Computed values

Calculations on thermal ALD of Cu on Cu(111) from [Cu(iPr-amd)]2, then AlH3(N(CH3)3) (doses: 10 Pa for 2 s then 100 Pa for 10 s, with 5 s purges, iPr-amd: N,N'-diisopropylacetamidinate) with a mean-field microkinetic model on RPBE//rev-vdW-DF2 (worse than guessing on published processes) (remark: this model missed its lab check; the precursor already loosens a ligand as it lands; the model has no sink for the precursor's carbon, so any that stays limits growth; the cycles deposit an excess of the co-reactant's metal, with solid Cu9Al4 favoured; the co-reactant alone keeps depositing its own metal) yield a net per-cycle Cu growth at 100 °C of 0.00 atoms/nm², a net per-cycle Cu growth at 200 °C of 0.00 atoms/nm², a net per-cycle Cu growth at 300 °C of 0.00 atoms/nm² and a net per-cycle Cu growth at 400 °C of 0.00 atoms/nm².